First-principles data

PtCuAl$_4$ (R-3m), neutral native Cu interstitial (Cu$_{\mathrm{i}}$), supercell of 24 atoms by PBEsol → density of states within about 0.4 eV of the Fermi energy 0.321 states/eV per atom
ReSTe (F-43m), (001) slab, film 15.0 angstroms in thickness by PBEsol → average nearest-neighbor distance 2.466 angstrom, geometric slab thickness excluding atomic radii 13.20 angstrom, shortest interatomic distance 2.273 angstrom